{"compound": "TlAsSe3", "space_group": "P21", "system": "neutral As vacancy, 40-atom cell, from the pure elements", "method": "PET-OMAD-S (machine-learned potential)", "formation energy [eV]": 0.64}
{"compound": "Au₈CuGe₂", "space_group": "C2/m", "system": "neutral Cu_Ge, 33 atoms per supercell, pure elements as reference", "method": "WC", "remark": "doubtful: it includes the strain energy of another functional's geometry", "formation energy [eV]": 0.15}
{"compound": "Cs₄AuBr₃", "space_group": "Cmmm", "system": "neutral Vac_Au, 32 atoms per supercell, pure elements as reference", "method": "HSE06", "formation energy [eV]": 0.76}
{"compound": "InGa₇Te₂Se₆", "space_group": "P3m1", "system": "neutral Hᵢ, 48 atoms per supercell, pure elements as reference", "method": "r2SCAN+D4", "formation energy [eV]": 1.88}
{"compound": "SnSSe", "space_group": "R3m", "system": "neutral Vac_Se (site 1 of 2), 24 atoms per supercell, pure elements as reference", "method": "r2SCAN", "formation energy [eV]": 1.37}
{"compound": "Ti₃FePd₁₂", "space_group": "P-6m2", "system": "neutral Vac_Pd (next to 2 Fe, 8 Pd and 2 Ti), 48 atoms per supercell, pure elements as reference", "method": "PET-OMat-S (machine-learned potential)", "formation energy [eV]": 1.87}
{"compound": "Li7VN4", "space_group": "P42/nmc", "system": "neutral V vacancy, 48-atom cell, from the pure elements", "method": "WC", "remark": "doubtful: it includes the strain energy of another functional's geometry", "formation energy [eV]": 12.22}
{"compound": "NbVGe₂Sb₂", "space_group": "P4mm", "system": "neutral Va_Nb, 24 atoms per supercell, pure elements as reference", "method": "PBEsol", "formation energy [eV]": 2.34}
{"compound": "Zr4MoIn3", "space_group": "P4/mmm", "system": "neutral Mo-on-Zr antisite (12-fold site), 32-atom cell, from the pure elements", "method": "OFR2", "remark": "doubtful: it includes the strain energy of another functional's geometry", "formation energy [eV]": 2.12}
{"compound": "BaCuSnSb", "space_group": "P2₁/m", "system": "neutral Cuᵢ, 32 atoms per supercell, pure elements as reference", "method": "BEEF-vdW", "remark": "doubtful: it includes the strain energy of another functional's geometry", "formation energy [eV]": 1.03}
{"compound": "NaMgCuF₆", "space_group": "P312", "system": "neutral Vac_F, 27 atoms per supercell, pure elements as reference", "method": "r2SCAN+rVV10", "formation energy [eV]": 2.72}
{"compound": "ordered FeGa₀.₅Al₀.₅", "space_group": "Fm-3m", "system": "neutral Vac_Al, 32 atoms per supercell, pure elements as reference", "method": "PBEsol", "formation energy [eV]": 2.40}
{"compound": "Sb₂SSeTe", "system": "neutral Vac_S (site 1 of 2) in a sheet, 20 atoms per supercell, pure elements as reference", "method": "HSE06", "remark": "doubtful: it includes the strain energy of another functional's geometry", "formation energy [eV]": 1.68}
{"compound": "Ti₃WMo₂B₄", "space_group": "Amm2", "system": "neutral Hᵢ, 30 atoms per supercell, pure elements as reference", "method": "r2SCAN+SOC", "remark": "doubtful: it includes the strain energy of another functional's geometry", "formation energy [eV]": -0.04}
{"compound": "Ga₃Al₄P₇", "space_group": "R3", "system": "neutral Alᵢ, 28 atoms per supercell, pure elements as reference", "method": "r2SCAN", "formation energy [eV]": 4.46}
{"compound": "YbMnSb₂", "space_group": "P4/nmm", "system": "neutral Vac_Sb (8-fold site), 32 atoms per supercell, pure elements as reference", "method": "MACE-MPA-0 (machine-learned potential)", "formation energy [eV]": 0.82}
{"compound": "Al₇As₃Sb₄", "space_group": "R3m", "system": "neutral Vac_Sb (site 3 of 4), 42 atoms per supercell, pure elements as reference", "method": "MACE-MPA-0 (machine-learned potential)", "remark": "doubtful", "formation energy [eV]": 2.41}
{"compound": "ScZr₄N", "space_group": "P-1", "system": "neutral Vac_Zr (14-fold site), 36 atoms per supercell, pure elements as reference", "method": "HSE06", "remark": "doubtful: it includes the strain energy of another functional's geometry", "formation energy [eV]": 3.86}
{"compound": "Cd₃Zn₅S₅Se₃", "space_group": "Cm", "system": "neutral Cd_Zn (site 3 of 5), 32 atoms per supercell, pure elements as reference", "method": "SevenNet-l3i5+D3(BJ) (machine-learned potential)", "formation energy [eV]": 0.35}
{"compound": "LaNiCu₁₁", "space_group": "P-1", "system": "neutral Vac_Cu (next to 9 Cu, 2 La and 1 Ni), 26 atoms per supercell, pure elements as reference", "method": "SevenNet-0 (machine-learned potential)", "formation energy [eV]": 0.91}
{"compound": "Hf₂ZrSn₂Se₁₀", "space_group": "P-1", "system": "neutral Vac_Se (next to 1 Sn and 2 Zr), 30 atoms per supercell, pure elements as reference", "method": "rVV10", "formation energy [eV]": 1.29}
{"compound": "Sc₃PdAg₃O₈", "space_group": "C2/m", "system": "neutral Vac_Sc (site 1 of 2), 30 atoms per supercell, pure elements as reference", "method": "r2SCAN", "formation energy [eV]": 12.75}
{"compound": "Ta₃TiC₃Si", "space_group": "Cm", "system": "neutral Hᵢ, 24 atoms per supercell, pure elements as reference", "method": "r2SCAN", "remark": "doubtful: this method may have relaxed the cell to another structure than the given one", "formation energy [eV]": 0.25}
{"compound": "ScCu₄Al", "space_group": "F-43m", "system": "neutral Sc_Cu, 24 atoms per supercell, pure elements as reference", "method": "HSE06", "remark": "doubtful: it includes the strain energy of another functional's geometry", "formation energy [eV]": 2.03}